DFT results

* interface of BaTiO3 with La0.5Y0.5ScO3 (substrate: BaTiO3(001)): a dielectric-dependent hybrid+SOC (remark: this method failed a lab check: barrier for electrons) electron barrier from BaTiO3 into La0.5Y0.5ScO3 2.815 eV
* cubic PbSe(111) on top of wurtz-kesterite Ag2ZnSiS4(010): r2SCAN+rVV10 with HSE06 band edges hole barrier from PbSe into Ag2ZnSiS4 2.26 eV
* trigonal Si3N4(10-10)/rhombohedral GeSb2Te4(0001) interface: r2SCAN+rVV10 work of separation per unit area 0.94 J/m2, shortest nearest-neighbor distance across the interface 2.05 Å, interface dipole potential -0.06 eV
* film of V5Si3 on Si(110), with Cl segregation: r2SCAN with HSE06 band edges (remark: this method failed its lab check) n-type barrier height 0.43 eV, p-type barrier height 0.69 eV